Calculated properties

According to HISS, Sn2CoRhBa (P4/nmm) (remark: doubtful) has a density of electronic states g(E) within roughly 0.2 eV on either side of the Fermi level of 0.441 states/eV per atom.

At the PET-OMat-S (machine-learned potential) level, Al3Ti3Co2 (P4/mmm) shows a lowest zone-center optical phonon frequency (negative if imaginary) of 94.66 cm⁻¹.

At the N12 level, Ga8CuCoRh6 (I4/mmm) shows a net spin moment of 0.03 μB/atom.

At the MACE-MPA-0 (machine-learned potential) level, Cd2Pd (C2/m) shows a mean atomic volume of 18.8 Å^3/atom.

At the mBEEF level, Ti7Co (Pm-3) shows a mean atomic volume of 15.8 Å^3/atom.

According to MACE-MPA-0 (machine-learned potential), InCd2SbO6 (R3) has a lowest zone-center optical phonon frequency (negative if imaginary) of 91.06 cm⁻¹.

According to GGA-PBEsol, CsRbK2Ca4Sb4 (I4mm) has a heat of formation of -0.81 eV/atom.

At the GGA-PBEsol level, Al2Mg3P4 (C2/c) shows a mean atomic volume of 19.6 Å^3/atom.

At the r²SCAN level, BeLi2SiTe4 (P1) shows an effective mass of electrons of 0.72 m_e.

According to GGA-PBEsol, ZnCu2GeS4 (Ama2) has a density of electronic states g(E) within roughly 0.4 eV on either side of the Fermi level of 0.318 states/eV per atom.

At the HSE level, In7P5As2 (I-4m2) (+4.5% biaxial strain in the (100) plane, other dimensions held) shows a calculated direct band gap of 0.359 eV.

At the HSE level, Pt (R-3m) shows a calculated band gap Eg of 0.00 eV. When Pt (phase not stated) is measured, the band gap is 0 eV (a metal, no gap).